Simulation summary

r²SCAN run on Mn3Pd2O8 (space group R-3m) finished: maximum spin magnetic moment on a single atom = 2.950 Bohr magnetons
r²SCAN run on NiCdRbF6 (space group Imma) finished: maximum spin magnetic moment on a single atom = 0.900 Bohr magnetons
LDA run on ReTiS3Se (space group P3m1), biaxially strained by -1% in the (0001) plane finished: maximum spin magnetic moment on a single atom = 0.004 Bohr magnetons
PBE+U run on Ga2Fe9Eu (space group I41/amd) finished: maximum spin magnetic moment on a single atom = 6.720 Bohr magnetons
r²SCAN run on CoZnLi2F7 (space group Imma) finished: maximum spin magnetic moment on a single atom = 3.200 Bohr magnetons
r²SCAN run on Mn8LiO13 (space group R-3) finished: maximum spin magnetic moment on a single atom = 3.870 Bohr magnetons
LDA run on MnTiSr2O6 (space group P4/mmm), -1% uniaxial strain parallel to [100] (remark: not the ground state) finished: maximum spin magnetic moment on a single atom = 2.490 Bohr magnetons, E_strained − E_unstrained = 1.193 meV per atom, uniaxial stress (+ tensile, − compressive) = -3.288 GPa
LDA run on NiFe3O4 (space group Pmmm), biaxially strained by +2% in the (001) plane finished: maximum spin magnetic moment on a single atom = 3.619 Bohr magnetons
LDA run on cubic perovskite MnKF3 (remark: not the ground state) finished: maximum spin magnetic moment on a single atom = 4.140 Bohr magnetons; vs measured: ordered moment = 5 μB (perovskite, for Mn)
PBE run on AlCr2VO6 (space group R3), biaxially strained by -1% in the (0001) plane (remark: not the ground state) finished: maximum spin magnetic moment on a single atom = 2.420 Bohr magnetons, E_strained − E_unstrained = 2.392 meV per atom, average in-plane stress (tensile positive) = -3.954 GPa
PBE run on V3NbO8 (space group C2/m) finished: maximum spin magnetic moment on a single atom = 1.040 Bohr magnetons
LDA run on Sr2MnO4 (space group I4/mmm), +1.12% shear strain between [100] and [001] finished: maximum spin magnetic moment on a single atom = 2.398 Bohr magnetons, E_strained − E_unstrained = 0.347 meV per atom, τ = 0.827 GPa; vs measured: unstrained Sr2MnO4 (K2NiF4 type, I4/mmm): ordered moment = 2.42 μB (for Mn, along c, neutron diffraction)
r²SCAN+D3(BJ)-ATM run on VTi2HfO8 (space group Pm) finished: maximum spin magnetic moment on a single atom = 0.783 Bohr magnetons
PBE run on Ni2Cr3Ge (space group I-42d) finished: maximum spin magnetic moment on a single atom = 2.740 Bohr magnetons
PBE run on CoAsP (space group Pbca) finished: maximum spin magnetic moment on a single atom = 0.000 Bohr magnetons
r²SCAN run on VCdAg2F7 (space group Imma) finished: maximum spin magnetic moment on a single atom = 1.860 Bohr magnetons
PBE run on La2FeTl10 (space group I4/mmm) finished: maximum spin magnetic moment on a single atom = 2.470 Bohr magnetons
r²SCAN run on TlV6Li2O12 (space group P-3) finished: maximum spin magnetic moment on a single atom = 1.520 Bohr magnetons
PBE+U run on AgMn3O4 (space group R-3c) finished: maximum spin magnetic moment on a single atom = 4.410 Bohr magnetons
HSEsol run on MnCl2 (space group C2/m) finished: maximum spin magnetic moment on a single atom = 4.499 Bohr magnetons
PBE run on kieserite-type H2CoSeO5, biaxially strained by -1% in the (001) plane finished: maximum spin magnetic moment on a single atom = 2.597 Bohr magnetons, E_strained − E_unstrained = 1.064 meV per atom, average in-plane stress (tensile positive) = -1.208 GPa
PBEsol run on NbVO4 (space group Cmmm), at the lattice parameters of TaNbO4 (remark: doubtful) finished: maximum spin magnetic moment on a single atom = 1.167 Bohr magnetons
HSE06 run on BaMnAsBi (space group I-4m2), at the lattice parameters of BaMnSbBi finished: maximum spin magnetic moment on a single atom = 4.319 Bohr magnetons
PBE run on Ni6LiSi4 (space group R-3m) finished: maximum spin magnetic moment on a single atom = 0.000 Bohr magnetons
PBE run on Mn4Ca3Si4 (space group I-43m) finished: maximum spin magnetic moment on a single atom = 1.860 Bohr magnetons
revPBE run on CrMoSi2 (space group P21), (001)-plane biaxial strain: -2.4%, cell clamped out of plane (remark: doubtful) finished: maximum spin magnetic moment on a single atom = 0.001 Bohr magnetons
r²SCAN run on AgMnVO5 (space group Pmn21) finished: maximum spin magnetic moment on a single atom = 3.440 Bohr magnetons
PBE+U run on TaNi3Li2O8 (space group R-3m) finished: maximum spin magnetic moment on a single atom = 1.420 Bohr magnetons
PBE run on YBiCr2O6 (space group R3) finished: maximum spin magnetic moment on a single atom = 2.461 Bohr magnetons, hole effective mass m_h* harmonically averaged over directions = 1.476 mₑ
PBE run on Cr3KO8 (space group C2/m), ε = +2% along [001], all other strain components zero finished: maximum spin magnetic moment on a single atom = 2.667 Bohr magnetons
PBE+U run on Ru2GdSiC (space group Cmcm) finished: maximum spin magnetic moment on a single atom = 6.880 Bohr magnetons
PBEsol run on La4FeCuO8 (space group Cmmm), +0.8% biaxial strain in the (010) plane finished: maximum spin magnetic moment on a single atom = 2.674 Bohr magnetons, E_strained − E_unstrained = 1.604 meV per atom, average in-plane stress (tensile positive) = 2.456 GPa